Simulation summary

At the HSE06 at r2SCAN's lattice level, the lithium-zinc pair (Li_i–Zn_Si) in c-elemental silicon (defect charge 0, pseudo-C_3v configuration) shows a Li–Zn bond length at the defect (64-site supercell, single k-point) of 2.393 angstrom.